Computed values

Task: estimate the DFT (PBEsol) result for monoclinic Pd₆AgAu₃Sb₂ [Cm, No. 8].
Answer: Sb-site bond length averaged over the 12 nearest neighbours 2.854 Å